- Mo (space group Im-3m, No. 229), Pd substituting for Mo at a ⟨100⟩ edge dislocation, Burgers vector ⟨100⟩, line along ⟨011⟩, glide plane (011), one defect per 8.9 Å of line: DFT (PBEsol) distance from Pd to its nearest atom (in the bulk) 2.76 Å, Löwdin charge of Pd (in the bulk) 0.27 e